Simulation summary

corundum-type titanium sesquioxide by HSEsol -> isotropic shear modulus 96.4 GPa, isotropic Young's modulus 251 GPa, isotropic Poisson's ratio 0.301, elastic constant C11 350 GPa, elastic constant C12 139 GPa, elastic constant C13 152 GPa [experiment: shear modulus = 94.51 GPa (α-Al2O3 type, 296 K, Hill average of single-crystal constants, ultrasonic pulse), Poisson's ratio = 0.302 (α-Al2O3 type, 296 K, Hill average of single-crystal constants, ultrasonic pulse)]